BaIrAsF in P4/nmm, No. 129 by r2SCAN -> mean Bader basin volume (Ba) 24.1 Å³, mean Bader basin volume (Ir) 20.5 Å³, mean Bader basin volume (As) 22.2 Å³, mean Bader basin volume (F) 14.6 Å³
Mo3S3I in R-3 by r2SCAN -> mean Bader basin volume (Mo) 13.5 Å³, mean Bader basin volume (S) 23.5 Å³, mean Bader basin volume (I) 35.1 Å³
magnesium hafnium tantalum nitride Mg$_3$Hf$_2$TaN$_6$ in C2/m, No. 12 by r2SCAN -> mean Bader basin volume (Mg) 4.8 Å³, mean Bader basin volume (Hf) 10.2 Å³, mean Bader basin volume (Ta) 10.3 Å³, mean Bader basin volume (N) 14.3 Å³
Ba$_6$Ag$_5$Bi intermetallic in Immm, No. 71 by r2SCAN -> mean Bader basin volume (Ba) 30.4 Å³, mean Bader basin volume (Ag) 38.5 Å³, mean Bader basin volume (Bi) 48.9 Å³
silver manganese tin telluride AgMnSnTe$_3$ in P2$_1$/m, No. 11 by r²SCAN+rVV10 -> mean Bader basin volume (Ag) 20.9 Å³, mean Bader basin volume (Mn) 14.2 Å³, mean Bader basin volume (Sn) 25.1 Å³, mean Bader basin volume (Te) 34.9 Å³
Ba$_2$Au$_7$Zn intermetallic in P$\bar{4}$m2, No. 115 by r2SCAN -> mean Bader basin volume (Ba) 26.2 Å³, mean Bader basin volume (Au) 24.7 Å³, mean Bader basin volume (Zn) 17.0 Å³
RbFe$_3$P$_3$O$_8$F$_6$ in C2/c, No. 15 by r²SCAN+U -> mean Bader basin volume (Rb) 25.8 Å³, mean Bader basin volume (Fe) 9.9 Å³, mean Bader basin volume (P) 2.9 Å³, mean Bader basin volume (O) 16.4 Å³, mean Bader basin volume (F) 15.4 Å³
Ca2LaRuO6 in P21/c, no. 14 by r2SCAN -> mean Bader basin volume (Ca) 12.1 Å³, mean Bader basin volume (La) 18.2 Å³, mean Bader basin volume (Ru) 9.9 Å³, mean Bader basin volume (O) 14.0 Å³
barium platinum oxide Ba$_3$Pt$_2$O$_9$ in R$\bar{3}$c, No. 167 by r2SCAN -> mean Bader basin volume (Ba) 22.2 Å³, mean Bader basin volume (Pt) 11.3 Å³, mean Bader basin volume (O) 12.6 Å³
Mg5Ga4Ge in P4/mmm by r2SCAN -> mean Bader basin volume (Mg) 6.7 Å³, mean Bader basin volume (Ga) 30.4 Å³, mean Bader basin volume (Ge) 30.4 Å³
Yb2GeS4 in P21/m by r2SCAN -> mean Bader basin volume (Yb) 16.5 Å³, mean Bader basin volume (Ge) 12.1 Å³, mean Bader basin volume (S) 27.8 Å³
BiUVO6 in P-31c by r²SCAN+U -> mean Bader basin volume (Bi) 18.1 Å³, mean Bader basin volume (U) 14.4 Å³, mean Bader basin volume (V) 7.9 Å³, mean Bader basin volume (O) 14.2 Å³
magnesium cadmium sulfide MgCdS$_2$ in Pmn2$_1$, No. 31 by r2SCAN -> mean Bader basin volume (Mg) 6.2 Å³, mean Bader basin volume (Cd) 19.9 Å³, mean Bader basin volume (S) 31.0 Å³
SbXe2F9 in Cc by r²SCAN+rVV10 -> mean Bader basin volume (Sb) 8.2 Å³, mean Bader basin volume (Xe) 30.7 Å³, mean Bader basin volume (F) 15.9 Å³
SrTi8S16 in P-3m1 by r²SCAN+rVV10 -> mean Bader basin volume (Sr) 20.6 Å³, mean Bader basin volume (Ti) 8.8 Å³, mean Bader basin volume (S) 26.5 Å³
Sr2ZnTeS5 in Cmc21 by r2SCAN -> mean Bader basin volume (Sr) 19.0 Å³, mean Bader basin volume (Zn) 13.3 Å³, mean Bader basin volume (Te) 19.8 Å³, mean Bader basin volume (S) 28.9 Å³